1. a shorted capacitor of wurtzite AlN (0001) between Mo(110) electrodes, 8 cation planes thick, bcc Mo strained to fit the film, abrupt single-domain model, polarized from bottom to top, with one N moved from the film's outermost layer into the electrode at the top interface, one per 42 Å², neutral cell: RPBE on r2SCAN+rVV10 geometries (remark: not checked against measurements) E(N moved into electrode) − E(N on its original site) 2.60 eV